crystal, symmetry, system, theory, density of states N(E) averaged over approximately EF ± 0.2 eV [states/eV per atom]
Ru2LaP2, I4/mmm, "(101) slab, 3.8-Å-thick slab", PBE+rVV10L, 1.046
NiPdGe2, -, "(100)-oriented film, film thickness ~9 Å, plane indexed on the ordered lattice, Pt replacing the outermost Ni atoms", DFT-PBE, 0.488